amorphous WO3 with 4.1 OH per nm² (a model of tungsten's native oxide), carrying the product of O-H* + Mo(MeCp)(CO)2(NO) → O-Mo(CO)2(NO)* + MeCpH, reaction Mo(CO)2(NO)* + H2 → Mo(CO)(NO)(H2)* + CO, 1.46 nm² cell by HSE06-D3(BJ)//r2SCAN+rVV10 (remark: not checked against measurements; an approximate top, which may be no true saddle; one patch of a glass that a learned potential made; the precursor's own reaction is doubtful) => transition-state energy (relative to the separated reactants) 0.95 eV
OH-terminated amorphous SiO2 (4.1 OH nm⁻²), reaction O-[C3H9Si]* + Co(iPr-amd)2 → O-Co(iPr-amd)* + [C3H9Si]iPr-amd (Co(iPr-amd)2 = bis(N,N'-diisopropylacetamidinato)cobalt) at a full inhibitor layer of (dimethylamino)trimethylsilane (bound by SiMe3(NMe2) + H* → SiC3H9* + C2H7N; 2.8 per nm²), less one molecule per cell,, 1.45 nm² cell, gas at 10 Pa by transition-state theory on r2SCAN+rVV10 (remark: not checked against measurements; a higher saddle may lie on the way; an unconfirmed saddle; one patch of a glass that a learned potential made; the slab has a lower form; with estimated vibrations) => log10 of the prefactor of the reaction from the adsorbed state in s⁻¹ (250 °C) 11.0, log10 of the rate constant of the reaction from the adsorbed state in s⁻¹ (250 °C) -20.7
pristine Ru(0001), reaction [C4H9S]* + Si(OH)(OtBu)3 → OH* + [C4H9S]Si(OtBu)3 (Si(OH)(OtBu)3 = tris(tert-butoxy)(hydroxy)silane) at a full inhibitor layer of butanethiol (bound by BuSH → C4H9S* + ½ H2; 5.7 per nm²), 1.57 nm² cell, gas at 10 Pa by transition-state theory on rev-vdW-DF2//r2SCAN+rVV10 (remark: not checked against measurements; a surface atom is drawn up, over an unknown barrier; an inhibitor lifts off the surface, over an unknown barrier; from a constrained structure, not a true saddle; its electronic state is in doubt; with estimated vibrations) => log10 of the rate constant of the reaction from the adsorbed state in s⁻¹ (250 °C) -63.6
amorphous Si3N4 surface with 4.3 NH2 nm⁻² and 4.3 NH nm⁻², tetrakis(dimethylamido)hafnium adsorbed on a full inhibitor layer of 1,2-ethanedithiol (bound by ethanedithiol + NH2* → C2H5S2* + NH3; 3.4 per nm²), less one molecule per cell,, 1.16 nm² cell, gas at 10 Pa by transition-state theory on HSE06-D3(BJ)//r2SCAN+rVV10 (remark: not checked against measurements; one patch of a glass that a learned potential made; the reference layer relaxed to a lower form; the slab has a lower form; with estimated vibrations) => log10 of the equilibrium fractional coverage by the intact molecule, ignoring reactions (250 °C) -7.1
4H-SiC(0001), with one H on each top Si atom, reaction Si-H* + MoF6 → Si-F* + MoHF5, 0.98 nm² cell, gas at 10 Pa by transition-state theory on optB88-vdW//r2SCAN+rVV10 (remark: r2SCAN+rVV10 missed its lab check on sticking probabilities; an electron probably moves on adsorption; on the hexagonally stacked one of this polytype's two terraces) => Arrhenius activation energy of the reaction from the adsorbed state (250 °C) 1.34 eV, log10 of the rate constant of the reaction from the adsorbed state in s⁻¹ (250 °C) -1.8
amorphous MoO3 with 4.1 OH per nm² (a model of molybdenum's native oxide), reaction O-H* + Ru(EtCp)2 → O-Ru(EtCp)* + EtCpH (Ru(EtCp)2 = bis(ethylcyclopentadienyl)ruthenium) at a full inhibitor layer of pyridine (bound by pyridine → C5H4N* + H*; 2.0 per nm²), less one molecule per cell,, 1.46 nm² cell by optB88-vdW//r2SCAN+rVV10 (remark: not checked against measurements; a structure isn't fully relaxed; from a constrained structure, not a true saddle; one patch of a glass that a learned potential made) => transition-state energy (relative to the separated reactants) -0.20 eV, activation barrier (from the adsorbed state) 0.97 eV, shift of the transition-state energy by the inhibitor (inhibited less uninhibited surface, each at its best site) 0.16 eV
Si(100)-(2×1) with two H per dimer, one on each dimer atom, reaction Mo(NtBu)2(NMe2)2 → MoC12H30N4(H)* (in which the surface's Si-H bond parts, with what it took from the surface in brackets; Mo(NtBu)2(NMe2)2 = bis(tert-butylimido)bis(dimethylamido)molybdenum), 2.36 nm² cell by HSE06-D3(BJ)//r2SCAN+rVV10 (remark: r2SCAN+rVV10 missed its lab check on barriers; from a constrained structure, not a true saddle) => activation barrier (from the adsorbed state) 0.31 eV, transition-state energy (relative to the separated reactants) -0.53 eV
TiN (100), bare, reaction NiCp2 → Ni(C5H5)* + C5H5* (NiCp2 = bis(cyclopentadienyl)nickel) at a full inhibitor layer of butanethiol (bound by BuSH → C4H9S* + ½ H2; 5.6 per nm²), 1.78 nm² cell by r2SCAN+rVV10 (remark: not checked against measurements; from a constrained structure, not a true saddle; the inhibitors move aside, over an unknown barrier; the reference layer relaxed to a lower form) => transition-state energy (relative to the separated reactants) 6.35 eV, activation barrier (from the adsorbed state) 6.75 eV, shift of the transition-state energy by the inhibitor (inhibited less uninhibited surface, each at its best site) 7.75 eV
OH-terminated amorphous HfO2 (6.7 OH nm⁻²), reaction [C4H9S]* + InMe3 → Me* + [C4H9S]InMe2 (InMe3 = trimethylindium) at a full inhibitor layer of butanethiol (bound by BuSH + OH* → C4H9S* + H2O; 3.3 per nm²), 1.19 nm² cell, gas at 10 Pa by transition-state theory on optB88-vdW//r2SCAN+rVV10 (remark: not checked against measurements; from a constrained structure, not a true saddle; one patch of a glass that a learned potential made; the products lie above the transition state; the separated products may be too high; with estimated vibrations) => log10 of the net rate per site in s⁻¹, ignoring competing reactions (150 °C) -3.4, log10 of the net rate per site in s⁻¹, ignoring competing reactions (250 °C) -1.8, log10 of the net rate per site in s⁻¹, ignoring competing reactions (350 °C) -1.3
Co native oxide surface model: wurtzite CoO(0001), 5.7 OH/nm², all bridging, reaction Ru(tmm)(CO)3 → Ru(tmm)(CO)2* + CO (Ru(tmm)(CO)3 = tricarbonyl(trimethylenemethane)ruthenium) at a full inhibitor layer of 3-hexyne (bound by hexyne + H* → C6H11*; 2.8 per nm²), less one molecule per cell,, 1.40 nm² cell, gas at 10 Pa by transition-state theory on rev-vdW-DF2//r2SCAN+rVV10 (remark: not checked against measurements; an unconfirmed saddle; this method nearly closes the oxide's gap; with estimated vibrations) => Arrhenius activation energy of the reaction from the adsorbed state (250 °C) 1.48 eV, log10 of the rate constant of the reaction from the adsorbed state in s⁻¹ (250 °C) -1.2, log10 of the reverse rate constant in s⁻¹ (250 °C) 9.0, log10 of the reaction probability per collision (250 °C) -15.3
bare Si0.5Ge0.5(100), with buckled dimers (p(2×2)), reaction Si3H8 → Si2H5* + SiH3*, 1.22 nm² cell by r2SCAN+rVV10 (remark: not checked against measurements; one random arrangement of the alloy) => reaction energy (from the separated reactants to the adsorbed products) -2.49 eV
pristine Cu(111), reaction Ta(NMe2)5 → C10H29N5Ta* + H* (by C-H scission; Ta(NMe2)5 = pentakis(dimethylamido)tantalum) at a full inhibitor layer of aniline (bound by aniline → C6H6N* + ½ H2; 5.4 per nm²), less one molecule per cell,, 1.48 nm² cell by optB88-vdW//r2SCAN+rVV10 (remark: not checked against measurements; from a constrained structure, not a true saddle) => transition-state energy (relative to the separated reactants) 2.79 eV, activation barrier (from the adsorbed state) 3.67 eV, shift of the transition-state energy by the inhibitor (inhibited less uninhibited surface, each at its best site) 3.37 eV
NiAl (110), bare, HfCl4 adsorbed on a full inhibitor layer of butanethiol (bound by BuSH → C4H9S* + ½ H2; 6.5 per nm²), 0.92 nm² cell, gas at 10 Pa by transition-state theory on rev-vdW-DF2//r2SCAN+rVV10 (remark: not checked against measurements; with estimated vibrations) => log10 of the equilibrium fractional coverage by the intact molecule, ignoring reactions (250 °C) -10.6
OH-terminated amorphous Al2O3 (7.2 OH nm⁻²), reaction O-H* + MoO2Cl2 → O-MoO2Cl* + HCl at a full inhibitor layer of (dimethylamino)dimethyl(3,3,3-trifluoropropyl)silane (bound by SiMe2(C2H4CF3)(NMe2) + H* → SiC5H10F3* + C2H7N; 1.8 per nm²), less one molecule per cell,, 1.11 nm² cell by rev-vdW-DF2//r2SCAN+rVV10 (remark: not checked against measurements; one patch of a glass that a learned potential made; the slab has a lower form) => transition-state energy (relative to the separated reactants) -0.53 eV, activation barrier (from the adsorbed state) 0.80 eV, reaction energy (from the separated reactants to the adsorbed products) -0.77 eV, reaction energy (from the separated reactants to the separated products) -0.67 eV
clean c-TaN(100), distorted, reaction Ru(EtCp)(NC4H4) → Ru(NC4H4)* + EtCp* (Ru(EtCp)(NC4H4) = (ethylcyclopentadienyl)(pyrrolyl)ruthenium), 1.54 nm² cell by RPBE//r2SCAN+rVV10 (remark: r2SCAN+rVV10 missed its lab check on barriers; a higher saddle may lie on the way; a structure isn't fully relaxed; crowded by its periodic images; its electronic state is in doubt; the ideal slab's distortion is peculiar to this cell) => transition-state energy (relative to the separated reactants) 0.98 eV
Ge(100)-(2×1) with two H per dimer, one on each dimer atom, reaction Ge-H* + PH2(tBu) → Ge-PH(tBu)* + H2 (PH2(tBu) = (tert-butyl)phosphine), 1.28 nm² cell, gas at 10 Pa by transition-state theory on rev-vdW-DF2//r2SCAN+rVV10 (remark: this method missed its lab check on sticking probabilities; with estimated vibrations) => Arrhenius activation energy of the reaction from the adsorbed state (250 °C) 1.64 eV, log10 of the rate constant of the reaction from the adsorbed state in s⁻¹ (250 °C) -3.9, log10 of the reverse rate constant in s⁻¹ (250 °C) -5.4, log10 of the reaction probability per collision (250 °C) -18.0